Calculated properties

Within HSE06 ΔSCF on r²SCAN+rVV10 geometries, a C atom (in C6O6W; bonded to O and W, and to N of the surface) of reacted W(CO)6 (turned into C6H2NO6W (with NH2 from the slab, on Si)) on β-Si3N4(0001) with 6.0 NH2 and 6.0 NH per nm² (coverage 0.67 per nm²) (remark: its lab check passed, but had no case like this; other products may be lower; less sure, as electrons probably drifted into a level that the hole pulls down) is found to have a core-level C 1s binding energy (from the vacuum level of the adsorbate-free surface, calibrated to one measured line) of 291.16 eV.

Within ωB97M-V//ωB97X-D3(BJ), the gas-phase reaction Mo(cyclo[CH2CHCHCHCHCHCH])(CO)2 + Si(OH)2(OSiH3)2 → MoH(cyclo[CH2CHCHCHCHCHCH])(OSi(OH)(OSiH3)2)(CO)2 (second reactant: a molecular model of a geminal silanol; surface modeled: silica) (remark: not checked against measurements) is found to have a reaction enthalpy at 298 K of -103.7 kJ/mol, a Gibbs energy of reaction at 100 °C and 1 bar of -23.8 kJ/mol, a Gibbs energy of reaction at 200 °C and 1 bar of -1.6 kJ/mol, a Gibbs energy of reaction at 300 °C and 1 bar of 20.6 kJ/mol and a Gibbs energy of reaction at 400 °C and 1 bar of 42.7 kJ/mol.

Within DFT-HSE06, interstitial Li in monoclinic HfO₂ is found to have a distance from the Li atom to its nearest neighbour, O (charge +1) of 1.83 Å and a distance from the Li atom to its nearest neighbour, O (charge 0) of 1.83 Å.

wurtzite AlN with Ga on 4.17% of the cation sites and La on 4.17% of the cation sites (stress-free, one quasi-random Al44Ga2La2N48 cell) was studied in DFT-PBEsol (remark: the same calculation in r2SCAN+rVV10 missed its lab check), where its optical permittivity perpendicular to c equals 4.88 and its optical permittivity along c equals 5.06.

Si substituting for Co at the coincidence interface of Si-terminated CoSi2(111) with N-terminated WC-type TaN(0001) (substituting for Co 1.5 Å from the interface plane, one antisite atom per 0.86 nm², matched at 7:12 surface cells, rotated by 10.9°, TaN strained by -2.2% and -2.2%) was studied in DFT-r2SCAN (remark: not checked against measurements; an idealized interface, with no sites tried inside the TaN; a lower structure may exist; the clean interface may be only metastable), where its segregation energy from a substitutional site in bulk CoSi2 (negative if bound) equals -0.14 eV.

the product complex for the gas-phase ligand-exchange reaction PtCl₂(CO)₂ + AlH₃ → PtHCl(CO)₂ + AlH₂Cl (singlet) was studied in PW6B95-D3(BJ)//ωB97X-D3(BJ) (remark: not checked against measurements), where its enthalpy at 298 K relative to the separated reactants equals -175.6 kJ/mol.

Interstitial H next to interstitial O in bixbyite In2O3 [Ia-3] (charge -1, atom: O with 1 H at 0.97 Å, 3 In at 2.19 to 2.20 Å and 3 O at 2.43 to 2.44 Å, part of the defect) was studied in DFT-r2SCAN, where its Bader charge of O (ground state) equals -1.26 e and its change in the Bader charge of O (from the perfect crystal) equals 0.03 e.

Within r²SCAN-D4/SMD//B3LYP-D4, Si–N bond cleavage by H2O, aided by H₂PO₄⁻(aq), in the Si(OH)₃-NH₂ cluster model of silicon nitride (3 further explicit waters, etchant at 1 mol/L, associative path) (remark: this method missed its lab check) is found to have a Gibbs energy of the reactant complex relative to the separated reactants (25 °C) of -2.9 kJ/mol, a Gibbs energy of the first transition state relative to the separated reactants (Si-O forms and 2 H transfers, 25 °C) of 7.2 kJ/mol, a Gibbs energy of the intermediate relative to the separated reactants (adduct, 25 °C) of -18.8 kJ/mol, a Gibbs energy of the second transition state relative to the separated reactants (Si-N breaks, 25 °C) of -4.1 kJ/mol and a Gibbs energy of the product complex relative to the separated reactants (25 °C) of -69.0 kJ/mol.

Within r²SCAN+rVV10, a C atom (in CH3Ga; bonded to 3 H and Ga) of the adsorbed product of the step O-H* + O-GaMe2* → (O)2GaMe* + CH4 (earlier: GaMe3 binds at O-H and loses Me as CH4) on amorphous InGaZnO4 with 6.9 OH per nm² (coverage 0.86 per nm²) (remark: one small patch, and a learned potential made the glass; the surface is metastable, as it has a lower form; the product may have lower forms) is found to have a bond length C-H of 1.09 Å, a bond length C-Ga of 1.93 Å and a height above the adsorbate-free surface's top heavy atom of 2.6 Å.

Within r²SCAN+rVV10, the band of the torsion of OH bonded to Ga (mixed with the Ga-O stretch of OH bonded to Ga; torsion of OH2 bonded to Ga; the highest in wavenumber of 4 such; one mode per cell) on GaN(0001) with a full mixed monolayer on the first-layer Ga atoms (75% OH, 25% H₂O) (1.0 nm² cell) (remark: the slab has an unscreened polarization field) is found to have a share of the named motion in the band of 55 %.

the gas-phase reaction TeH(tBu) → TeH2 + Me2C=CH2 was studied in CCSD(T)//PBE0-D3(BJ) (remark: not checked against measurements), where its reaction enthalpy at 298 K equals 82.5 kJ/mol.

A surface Al atom (bonded to 4 O, and to Cl of the adsorbate; 1.0 Å below the adsorbate-free surface's top heavy atom) beside reacted HfCl4 (split into Cl3Hf (on Al and O) and Cl (on Al)) on clean a-Al₂O₃ slab (coverage 0.90 per nm²) was studied in PBEsol ΔSCF on r²SCAN+rVV10 geometries (remark: its lab check passed, but had no case like this; one small patch, and a learned potential made the glass; other products may be lower), where its core-level Al 2p3/2 binding-energy shift (relative to the substrate's own line) equals 0.33 eV.